HISS + one-dimensional multiphonon theory with HSE06 coupling predicts that Ni on Ti's site in anatase TiO2 (I41/amd) (net spin 2 μB at charge +2 and 1 μB at charge +1) (remark: the same atoms are lower as another defect; the host also self-traps holes; such values missed their lab check badly, and real capture can be far faster) has a direct multiphonon capture cross-section at 300 K (hole capture at charge +1) of 1.4e-16 cm².

HISS + one-dimensional multiphonon theory with HSE06 coupling gives gallium-site indium next to a hydrogen interstitial defect in wurtzite GaN (P63mc) (spin-polarized, total moment 1 μB at charge state 0 and 0 μB at charge state -1, not the lowest-energy structure but a metastable one at charge state 0) (remark: one charge is never the lowest (negative U); the pair isn't bound at some charges; other routes probably dominate; such values missed their lab check badly, and real capture can be far faster) a direct multiphonon capture cross-section at 300 K (hole capture at charge -1) of 6.4e-21 cm².

HSE06 + one-dimensional multiphonon theory predicts that a tantalum interstitial defect in α-Al2O3 (spin-polarized, total moment 0 μB at charge state +3 and 1 μB at charge state +2, not the lowest-energy structure but a metastable one at charge state +2) (remark: one charge is never the lowest (negative U); it has rearranged away from the named sites; from an extrapolated curve; other routes probably dominate; such values missed their lab check badly, and real capture can be far faster) has a direct multiphonon capture cross-section at 300 K (electron capture at charge +3) of 1.8e-17 cm², a direct multiphonon capture cross-section at 150 K (electron capture at charge +3) of 1.8e-17 cm², a direct multiphonon capture cross-section at 450 K (electron capture at charge +3) of 3.5e-17 cm², a direct multiphonon capture coefficient at 300 K (electron capture at charge +3) of 3.5e-10 cm³/s and an activation energy of the capture cross-section near 300 K (electron capture at charge +3) of 0.03 eV.

r²SCAN + one-dimensional multiphonon theory with HSE06 coupling predicts that carbon-site nitrogen next to carbon-site oxygen in 4H-SiC (P63mc) (hk configuration on the C sublattice, M = 1 μB (q = 0) and 0 μB (q = -1), metastable geometry in the 0 charge state) (remark: one charge is never the lowest (negative U); it has rearranged away from the named sites; one vibration describes it poorly; such values missed their lab check badly, and real capture can be far faster) has a direct multiphonon capture cross-section at 300 K (electron capture at charge 0) of 1.3e-17 cm².

DD-r²SCAN + one-dimensional multiphonon theory with HSE06 coupling gives zinc-site lithium next to oxygen-site nitrogen in InGaZnO4 (P2/m) (ordered-cation model, O site with local environment Ga×2, Zn×2, mean 2.03 Å, N↑ − N↓ equivalent to 1 μB at q = +1 and 0 μB at q = 0) (remark: one charge is never the lowest (negative U); other routes probably dominate; such values missed their lab check badly, and real capture can be far faster) a direct multiphonon capture cross-section at 300 K (electron capture at charge +1) of 1.3e-15 cm².

DD-r²SCAN + one-dimensional multiphonon theory with HSE06 coupling predicts that interstitial O in cubic Y2O3 (Ia-3) (net spin 1 μB at charge -1 and 0 μB at charge -2) (remark: one charge is never the lowest (negative U); the host also self-traps holes; from an extrapolated curve; depends on where the coupling is taken; such values missed their lab check badly, and real capture can be far faster) has a direct multiphonon capture cross-section at 300 K (hole capture at charge -2) of 2.9e-15 cm².

DD-r²SCAN + one-dimensional multiphonon theory with HSE06 coupling predicts that hafnium-site niobium next to a hydrogen interstitial defect in monoclinic HfO2 (spin-polarized, total moment 1 μB at charge state -1 and 2 μB at charge state -2, not the lowest-energy structure but a metastable one at charge state -1) (remark: the pair isn't bound at some charges; such values missed their lab check badly, and real capture can be far faster) has a direct multiphonon capture cross-section at 300 K (electron capture at charge -1) of 1.4e-17 cm².

HISS + one-dimensional multiphonon theory with HSE06 coupling gives aluminum on a lattice site next to gallium on a lattice site in diamond cubic Si (total magnetic moment 0 μB for q = 0 and 1 μB for q = -1) (remark: from an extrapolated curve; such values missed their lab check badly, and real capture can be far faster) a direct multiphonon capture cross-section at 300 K (electron capture at charge 0) of 8.3e-17 cm².

r²SCAN + one-dimensional multiphonon theory with HSE06 coupling predicts that aluminum on a lattice site next to sulfur on a lattice site in diamond-cubic Ge (Fd-3m) (total magnetic moment 0 μB for q = +1 and 1 μB for q = 0) (remark: depends on the cell's size; other routes probably dominate; such values missed their lab check badly, and real capture can be far faster) has a direct multiphonon capture cross-section at 300 K (hole capture at charge 0) of 1.4e-20 cm².

r²SCAN + one-dimensional multiphonon theory with HSE06 coupling predicts that a native phosphorus interstitial in zinc-blende GaP (F-43m) (spin-polarized, total moment 0 μB at charge state +1 and 1 μB at charge state 0, not the lowest-energy structure but a metastable one at charge state 0) (remark: the carrier changes its orbital on the way; from an extrapolated curve; other routes probably dominate; near or past the s-wave limit, so it only shows fast capture; such values missed their lab check badly, and real capture can be far faster) has a direct multiphonon capture cross-section at 300 K (electron capture at charge +1) of 2.1e-13 cm².

DD-r²SCAN + one-dimensional multiphonon theory with HSE06 coupling gives indium-site mercury in bixbyite In2O3 (In site with O coordination number 6 and average bond distance 2.19 Å, supercell moment 0 μB for charge +1, 1 μB for charge 0) (remark: a lower electronic state was found; the host also self-traps holes; such values missed their lab check badly, and real capture can be far faster) a direct multiphonon capture cross-section at 300 K (hole capture at charge 0) of 1.1e-15 cm².

HSE06 + one-dimensional multiphonon theory predicts that Ag on Sn's site in rutile SnO2 (P42/mnm) (net spin 1 μB at charge 0 and 2 μB at charge -1) (remark: such values missed their lab check badly, and real capture can be far faster) has a direct multiphonon capture cross-section at 300 K (electron capture at charge 0) of 1.1e-17 cm², a direct multiphonon capture cross-section at 150 K (electron capture at charge 0) of 1.1e-17 cm², a direct multiphonon capture cross-section at 450 K (electron capture at charge 0) of 1.2e-17 cm², a direct multiphonon capture coefficient at 300 K (electron capture at charge 0) of 2.6e-10 cm³/s and an activation energy of the capture cross-section near 300 K (electron capture at charge 0) of 0.00 eV.

HISS + one-dimensional multiphonon theory with HSE06 coupling predicts that boron-site carbon in zinc-blende BN (total magnetic moment 1 μB for q = 0 and 0 μB for q = -1) (remark: one charge is never the lowest (negative U); near or past the s-wave limit, so it only shows fast capture; such values missed their lab check badly, and real capture can be far faster) has a direct multiphonon capture cross-section at 300 K (electron capture at charge 0) of 1.3e-13 cm².

r²SCAN + one-dimensional multiphonon theory with HSE06 coupling predicts that silicon-site phosphorus next to silicon-site phosphorus in β-Si3N4 (total magnetic moment 1 μB for q = -1 and 0 μB for q = -2) (remark: it has rearranged away from the named sites; one charge is never the lowest (negative U); such values missed their lab check badly, and real capture can be far faster) has a direct multiphonon capture cross-section at 300 K (electron capture at charge -1) of 8e-19 cm².

HSE06 + one-dimensional multiphonon theory predicts that silicon-site carbon next to oxygen-site fluorine in α-quartz SiO2 (P3221) (spin-polarized, total moment 0 μB at charge state +1 and 1 μB at charge state 0, not the lowest-energy structure but a metastable one at charge state +1) (remark: it has rearranged away from the named sites; such values missed their lab check badly, and real capture can be far faster) has a direct multiphonon capture cross-section at 300 K (hole capture at charge 0) of 3.5e-22 cm², a direct multiphonon capture cross-section at 150 K (hole capture at charge 0) of 2.2e-22 cm², a direct multiphonon capture cross-section at 450 K (hole capture at charge 0) of 1e-21 cm², a direct multiphonon capture coefficient at 300 K (hole capture at charge 0) of 2e-15 cm³/s and an activation energy of the capture cross-section near 300 K (hole capture at charge 0) of 0.05 eV.

HSE06 + one-dimensional multiphonon theory predicts that P on O's site in wurtzite ZnO (P63mc) (net spin 0 μB at charge +1 and 1 μB at charge 0) (remark: one charge is never the lowest (negative U); a lower electronic state was found; one vibration describes it poorly; other routes probably dominate; such values missed their lab check badly, and real capture can be far faster) has a direct multiphonon capture cross-section at 300 K (electron capture at charge +1) of 4.5e-23 cm², a direct multiphonon capture cross-section at 450 K (electron capture at charge +1) of 5.7e-21 cm², a direct multiphonon capture coefficient at 300 K (electron capture at charge +1) of 1e-15 cm³/s and an activation energy of the capture cross-section near 300 K (electron capture at charge +1) of 0.38 eV.

HISS + one-dimensional multiphonon theory with HSE06 coupling predicts that hafnium-site tantalum in HfZrO4 (Pc) (total magnetic moment 0 μB for q = -3 and 1 μB for q = -4) (remark: the carrier changes its orbital on the way; from an extrapolated curve; the repulsion is overstated; such values missed their lab check badly, and real capture can be far faster) has a direct multiphonon capture cross-section at 300 K (electron capture at charge -3) of 1e-21 cm².

HSE06 + one-dimensional multiphonon theory predicts that gallium-site gold in beta-Ga2O3 (Ga site with O coordination number 6 and average bond distance 2.00 Å, supercell moment 0 μB for charge 0, 1 μB for charge -1) (remark: such values missed their lab check badly, and real capture can be far faster) has a direct multiphonon capture cross-section at 300 K (electron capture at charge 0) of 4e-16 cm², a direct multiphonon capture cross-section at 150 K (electron capture at charge 0) of 5.1e-16 cm², a direct multiphonon capture cross-section at 450 K (electron capture at charge 0) of 3.5e-16 cm², a direct multiphonon capture coefficient at 300 K (electron capture at charge 0) of 9.1e-09 cm³/s and an activation energy of the capture cross-section near 300 K (electron capture at charge 0) of -0.01 eV.